DFT results

otherwise H-terminated Si(110), reaction SiHCl3(g) → SiHCl2* + Cl* (dissociative adsorption; SiHCl2 goes to the Ge atom and Cl to the Si atom) at two bonded surface atoms (bare Si and bare Ge), A = 1.25 nm² per surface cell
functional: transition-state theory on HSE06-D3(BJ)//r²SCAN+rVV10 with a CCSD(T) cluster correction
remark: r2SCAN+rVV10 missed its lab check on barriers
log10 of the rate constant of crossing the barrier in s⁻¹ (from the adsorbed state, 800 °C): 9.9
log10 of the rate constant of crossing the barrier in s⁻¹ (from the adsorbed state, 1000 °C): 10.1